Simulation summary

1. Mo2CrNiN in P4/mmm: MACE-MPA-0 (machine-learned potential) minimum optical phonon frequency ω_min at the Γ point (imaginary modes negative) 85.70 cm-1